DFT results

compound; system; method; remark; IAO partial charge on Si in the ground state [e]
HfO2/Si(001) stack; "Si atom (bonded to 3 Si at 2.35 to 2.43 Å and 1 Hf at 3.15 Å; 0.0 Å from the defect's centre; 0.3 Å into the Si from the interface) at a Si dangling bond (backed by three Si) (charge -1; 0.3 Å into the Si from the interface) in a stack"; HSE06; one small model of the interface; -0.39